When Sc2AlB3N6 (space group P31m) is calculated with DFT (PBEsol), the mean electron effective mass is 1.22 electron masses. When CaMnF6 (space group C2/m) is calculated with r2SCAN meta-GGA (remark: doubtful), the mean electron effective mass is 2.82 electron masses.